Computed values

According to AM05, Mg3La3Cu3As2P4 (space group Cm) (remark: doubtful) has an electron effective mass of 0.48 m_e.
At the r²SCAN level, Ba3SrCu2As2O2 (space group Pm) (remark: doubtful) shows an electron effective mass of 0.87 m_e.
At the vdW-DF3-opt1 level, Mg3CdSe4 (space group P-43m) shows an electron effective mass of 0.16 m_e.
At the mTASK level, Mg2Ge2PSb2As (space group C2) (remark: doubtful) shows an electron effective mass of 0.35 m_e.
According to r2SCAN+D3(BJ), a sheet of Sb2S3 (space group P21/m) (1 layer) has an electron effective mass of 0.17 m_e.
According to TASK, sodium tin tribromide (space group Cmc2_1) has an electron effective mass of 0.73 m_e.
At the HLE16 level, Li3Hg2In3Se3S5 (space group P1) shows an electron effective mass of 0.34 m_e.
According to optPBE-vdW, CaMg2PBi (space group P3m1) (remark: doubtful) has an electron effective mass of 0.14 m_e.
According to rev-vdW-DF2, a nanosheet of Sn4Ge4Se5Te3 (space group Pm) (1L) (remark: doubtful: the cells may differ in a second way, such as a distortion that only some of them made, so their differences needn't come from the stated change) has an electron effective mass of 0.16 m_e.
At the TASK level, MgHg3STe3 (space group Amm2) shows an electron effective mass of 0.05 m_e.
According to rVV10, a sheet of H3CdSI3 (space group P1) (2 layers) has an electron effective mass of 0.39 m_e.
According to LDA, zirconium tungstate (space group P-3m1) has an electron effective mass of 0.78 m_e.
At the r2SCAN+D3(BJ) level, LaAuS2 (space group C2/m) shows an electron effective mass of 0.40 m_e.
According to OFR2, Au2N4TeSe (space group P1) has an electron effective mass of 0.82 m_e.
At the r2SCAN+rVV10 level, ScInSnF6 (space group P3) (remark: doubtful) shows an electron effective mass of 0.89 m_e.
At the GGA-PBEsol level, Ba2AuS2Br (space group R-3m) shows an electron effective mass of 0.67 m_e.
According to HSE, Ba2SrS3 (space group P-3m1) has an electron effective mass of 0.43 m_e.
According to SCAN+rVV10, Ga2TeS (space group P63mc) has an electron effective mass of 0.19 m_e.
According to TASK, InAl3P2SbAs (space group Cm) has an electron effective mass of 0.34 m_e.
At the PBEsol+D3(BJ) level, MgSb2F8 (space group C2/m) shows an electron effective mass of 1.24 m_e.
At the rSCAN level, Pb3Sn2Se2Te3 (space group C2/m) (remark: doubtful) shows an electron effective mass of 0.14 m_e.
At the HSEsol level, a nanosheet of Pd2GeO6 (space group C2/m) (number of layers: 3) shows an electron effective mass of 0.96 m_e.
At the WC level, SrVSbO6 (space group Cm) (remark: doubtful) shows an electron effective mass of 4.25 m_e.
At the r²SCAN level, Cd5STe4 (space group Cm) shows an electron effective mass of 0.11 m_e.